First-principles data

compound; space group; method; net magnetization [μ_B/atom]
orthorhombic TiTe5; Cmcm, No. 63; vdW-DF3-opt2; 0.0
PaVO5; C2/c; r2SCAN; 0.0
trigonal CdHfN2; P3m1, No. 156; r2SCAN; 0.0
orthorhombic Ca3RhC4; Immm, No. 71; r2SCAN; 0.0